First-principles data

r2SCAN gives Y2W2C3 (space group C2/m) a states at Fermi level with spin-orbit coupling of 0.20 per eV per atom and a cohesive energy with spin-orbit coupling of 7.02 eV/atom.
r2SCAN gives SrNiIrZn (space group R3m) a states at Fermi level with spin-orbit coupling of 0.55 per eV per atom.
r2SCAN gives YNi6Pt6 (space group Immm) a states at Fermi level with spin-orbit coupling of 0.87 per eV per atom and a cohesive energy with spin-orbit coupling of 5.13 eV/atom.
r2SCAN predicts that La2MgIr3P4 (space group P-4m2) has a states at Fermi level with spin-orbit coupling of 0.33 per eV per atom and a cohesive energy with spin-orbit coupling of 5.32 eV/atom.
r2SCAN predicts that Nb4SnB2P (space group P-6m2) has a states at Fermi level with spin-orbit coupling of 0.38 per eV per atom.
r2SCAN+rVV10 gives Sr4PtAsO (space group I4mm) a states at Fermi level with spin-orbit coupling of 0.39 per eV per atom.
r2SCAN predicts that MgTaZn2 (space group P4/mmm) has a states at Fermi level with spin-orbit coupling of 0.29 per eV per atom and a cohesive energy with spin-orbit coupling of 3.08 eV/atom.
r2SCAN predicts that SrRu2Sb2 (space group I4/mmm) has a states at Fermi level with spin-orbit coupling of 0.31 per eV per atom.
r2SCAN gives Y2FeIr4Ge3 (space group P-4m2) a states at Fermi level with spin-orbit coupling of 0.52 per eV per atom.
r2SCAN predicts that LaIr2Al2 (space group I4/mmm) has a states at Fermi level with spin-orbit coupling of 0.54 per eV per atom and a cohesive energy with spin-orbit coupling of 5.67 eV/atom.
r2SCAN predicts that CoTe2 (space group Pa-3) has a states at Fermi level with spin-orbit coupling of 0.28 per eV per atom.
r2SCAN predicts that Sr2PtCu3Ge4 (space group P-4m2) has a states at Fermi level with spin-orbit coupling of 0.44 per eV per atom.
r2SCAN gives Ti6Ni5Pt (space group P-1) a states at Fermi level with spin-orbit coupling of 0.78 per eV per atom and a cohesive energy with spin-orbit coupling of 5.13 eV/atom.
r2SCAN gives W3Ni2N (space group P4132) a states at Fermi level with spin-orbit coupling of 0.39 per eV per atom and a cohesive energy with spin-orbit coupling of 6.29 eV/atom.
r2SCAN gives Hf3ZrZn4 (space group P4/mmm) a states at Fermi level with spin-orbit coupling of 0.20 per eV per atom and a cohesive energy with spin-orbit coupling of 3.95 eV/atom.
r2SCAN+rVV10 gives Y4GaPTe2 (space group P2/m) a states at Fermi level with spin-orbit coupling of 0.23 per eV per atom.
r2SCAN gives Ba2PdCuSn4 (space group Amm2) a states at Fermi level with spin-orbit coupling of 0.42 per eV per atom.
r2SCAN predicts that MgHfZr (space group P4/nmm) has a states at Fermi level with spin-orbit coupling of 0.88 per eV per atom and a cohesive energy with spin-orbit coupling of 4.44 eV/atom.
r2SCAN+rVV10 predicts that K2Sc2Sb2S (space group I4/mmm) has a states at Fermi level with spin-orbit coupling of 0.17 per eV per atom.
r2SCAN gives Ta3Be2 (space group P4/mbm) a states at Fermi level with spin-orbit coupling of 0.73 per eV per atom and a cohesive energy with spin-orbit coupling of 6.24 eV/atom.
r2SCAN gives MgAu4Al (space group C2/m) a states at Fermi level with spin-orbit coupling of 0.27 per eV per atom.
r2SCAN predicts that Mg3MnAu4 (space group P4/mmm) has a states at Fermi level with spin-orbit coupling of 0.31 per eV per atom.
r2SCAN predicts that WPd9Zn2 (space group P4/mmm) has a states at Fermi level with spin-orbit coupling of 0.59 per eV per atom.
r2SCAN predicts that Mg4VPt5 (space group P4/mmm) has a states at Fermi level with spin-orbit coupling of 0.34 per eV per atom and a cohesive energy with spin-orbit coupling of 4.52 eV/atom.
r2SCAN+rVV10 predicts that B2 TmSb has a states at Fermi level with spin-orbit coupling of 0.39 per eV per atom.
r2SCAN gives Rb2Ta(IO3)6 (space group R-3) a states at Fermi level with spin-orbit coupling of 0.24 per eV per atom.
r2SCAN predicts that MgPtZn2 (space group Pnma) has a states at Fermi level with spin-orbit coupling of 0.35 per eV per atom and a cohesive energy with spin-orbit coupling of 2.96 eV/atom.
r2SCAN predicts that SrPt2Al4 (space group Pnma) has a states at Fermi level with spin-orbit coupling of 0.35 per eV per atom.
r2SCAN+rVV10 predicts that Ba2SnAs2 (space group P4/mbm) has a states at Fermi level with spin-orbit coupling of 0.47 per eV per atom.
r2SCAN predicts that Pt3AgB (space group R-3m) has a states at Fermi level with spin-orbit coupling of 0.39 per eV per atom.
r2SCAN gives WRuRhIr (space group Pmmm) a states at Fermi level with spin-orbit coupling of 0.41 per eV per atom and a cohesive energy with spin-orbit coupling of 6.58 eV/atom.
r2SCAN gives La3AuAl3 (space group C2/m) a states at Fermi level with spin-orbit coupling of 0.69 per eV per atom.